Cd7S3Se2Te2 (Imm2)
functional: Stillinger-Weber (force field)
volume: 28.0 Å³/atom

PbNbO3 (Pm-3m, no. 221)
functional: DFT-PBEsol
volume: 13.2 Å³/atom